{"formula": "Ni2GaAs", "sg": "Pmc21", "case": "+4.5% shear strain between [010] and [001]", "xc": "vdW-DF-cx", "density of states within about 0.2 eV of the Fermi level [states/eV per atom]": 0.380}
{"formula": "CsCdBr3", "sg": "P63/mmc", "xc": "DFT-LDA", "mean electron mass [electron masses]": 0.28}
{"formula": "tetragonal Sb1 Se5 Ta1", "sg": "I4mm, no. 107", "xc": "DFT (PBE)", "energy of formation [eV per atom]": 0.04}
{"formula": "trigonal Nb1 S8 V1 W2", "sg": "P3m1, no. 156", "case": "+2.25% (0001) biaxial strain, out-of-plane dimension fixed", "xc": "vdW-DF2", "calculated band gap [eV]": 0.00}
{"formula": "monoclinic Ag1 Ga1 H4 O4", "sg": "P2/m, no. 10", "case": "P = 3 GPa", "xc": "HSE06@PBE", "calculated band gap [eV]": 2.72}
{"formula": "trigonal silicon dicarbide", "sg": "P-3m1, no. 164", "case": "biaxially strained by +1% in the (0001) plane", "xc": "PET-OMAD-S (machine-learned potential)", "lowest optical phonon at the zone centre (negative if imaginary) [cm⁻¹]": 184.9}
{"formula": "orthorhombic Br3 Cs2 I3 Sn1", "sg": "Fmm2, no. 42", "case": "+2.4% (100) biaxial strain, out-of-plane dimension fixed", "observed": "unstrained Br3 Cs2 I3 Sn1 (cubic, Fm-3m): band gap 1.43 eV", "xc": "r2SCAN meta-GGA", "calculated smallest direct gap [eV]": 0.952}
{"formula": "tetragonal Ca2 O6 V1 Zr1", "sg": "P4/mmm, no. 123", "xc": "HSE06 hybrid DFT", "remark": "doubtful", "largest spin moment on one atom [μB]": 0.765}
{"formula": "tetragonal Fe1 Mn1 Pt2", "sg": "I-4m2, no. 119", "case": "-1% strain applied along the [001] axis", "xc": "MACE-MPA-0 (machine-learned potential)", "volume [Å³ per atom]": 14.3}
{"formula": "orthorhombic Au1 Co1 V1 Y1", "sg": "Amm2, no. 38", "case": "P = 10 GPa", "xc": "DFT (PBEsol)", "density of states within about 0.2 eV of the Fermi level [states/eV per atom]": 0.704, "mean Fermi velocity [10⁵ m/s]": 2.182}
{"formula": "trigonal La1 O6 Sc2 Y1", "sg": "P-3m1, no. 164", "case": "biaxially strained by +0.75% in the (0001) plane", "xc": "DFT-LDA", "calculated smallest direct gap [eV]": 3.224}
{"formula": "trigonal ordered Sc0.25In0.5Ga0.25N", "sg": "P3m1, no. 156", "case": "P = 2.5 GPa", "xc": "GW (G₀W₀@PBE)", "calculated smallest direct gap [eV]": 1.474}
{"formula": "Mo2Te3S", "case": "sheet, +4.8% biaxial strain in its plane", "xc": "DFT (PBEsol)", "remark": "without LO-TO splitting", "top optical phonon [cm⁻¹]": 359}
{"formula": "rhombohedral Co3 Pd1 Si4", "sg": "R3, no. 146", "case": "biaxially strained by -2% in the (10-10) plane", "xc": "WC", "volume [Å³ per atom]": 11.2}
{"formula": "hexagonal lanthanum monotelluride", "sg": "P63mc, no. 186", "observed": "LaTe (NaCl type, Fm-3m): band gap 0 eV (a metal, no gap)", "xc": "DFT-LDA", "remark": "doubtful: it relaxed to a cell whose proportions differ from the given one's by over 8%", "calculated band gap [eV]": 0.00}
{"formula": "trigonal S2 Se2 Ta1 W1", "sg": "P3m1, no. 156", "case": "biaxially strained by +0.5% in the (0001) plane", "xc": "PBE+D3(BJ)", "volume [Å³ per atom]": 19.5}